{"formula": "orthorhombic Sc₃CoC₄ (100)", "sg": "#71", "case": "film 3.4 angstroms in thickness", "xc": "PBEsol", "work function [eV]": 3.17}
{"formula": "ZrTiN2", "sg": "Pmmn", "case": "neutral Ti vacancy, 32-atom cell", "xc": "r2SCAN+rVV10", "density of states within about 0.4 eV of the Fermi level [states/eV per atom]": 0.363}
{"formula": "AlP", "case": "two-dimensional crystal", "xc": "HSE06", "ionization energy [eV]": 5.85}
{"formula": "cubic ordered InSb₀.₂₅P₀.₇₅", "sg": "#215", "xc": "HSE06", "computed band gap [eV]": 0.56}
{"formula": "trigonal ordered Ge₀.₈₇₅Si₀.₁₂₅", "sg": "#156", "case": "neutral missing Ge atom (site 1 of 7), 32 atoms/cell", "xc": "PBE", "computed gap between filled and empty levels [eV]": 0.000}
{"formula": "monoclinic Hf₂TiSe₆", "sg": "#12", "case": "two-dimensional crystal, layer number N = 1", "xc": "PBE+D3(BJ)", "remark": "doubtful", "work function [eV]": 5.24}
{"formula": "chalcopyrite AgGaS₂ (110)", "case": "film 8.2 angstroms in thickness", "xc": "r2SCAN+D4", "surface energy [J/m²]": 0.58}
{"formula": "delafossite CuInO₂ (112̄0)", "case": "film 9.9 angstroms in thickness", "xc": "MACE-MPA-0 (machine-learned potential)", "surface energy [J/m²]": 0.82}
{"formula": "Co2SiO4", "sg": "Fd-3m", "case": "neutral Co vacancy, 28-atom cell", "xc": "r2SCAN", "density of states within about 0.4 eV of the Fermi level [states/eV per atom]": 0.336, "spin polarisation near the Fermi level [%]": -98.34, "net spin moment of the cell [μB]": 23, "largest spin moment on one atom [μB]": 2.901}
{"formula": "monoclinic YTaO₄", "sg": "#4", "case": "neutral Y interstitial, 24 atoms/cell", "xc": "PBE", "largest shift of a host atom [Å]": 0.508}
{"formula": "Bh CoPt", "sg": "#187", "xc": "MEAM (force field)", "elastic constant C44 [GPa]": 55.05, "Poisson's ratio (Hill average)": 0.363, "longitudinal speed of sound in a polycrystal [km/s]": 4.699, "transverse speed of sound in a polycrystal [km/s]": 2.178, "elastic Debye temperature [K]": 305.7}
{"formula": "tetragonal BaRu₂P₂", "sg": "#139", "case": "neutral missing P atom, 25 atoms/cell", "xc": "PBEsol", "density of states within about 0.4 eV of the Fermi level [states/eV per atom]": 0.551}